r²SCAN+rVV10 gives the reaction O-Cu(dmap)* + H2 → O-CuH* + Hdmap (co-reactant's ligand exchange; following O-H* + Cu(dmap)2 → O-Cu(dmap)* + Hdmap; the grafted Cu is bonded to one O and one OH of the surface; dmap = 1-dimethylamino-2-propoxo) on α-cristobalite SiO2(101) terminated by 4.9 non-geminal single silanol groups per nm² (1.63 nm² cell) (remark: the reference surface relaxed to a lower form) a d(Cu-H) of the new bond, product of 1.50 angstrom.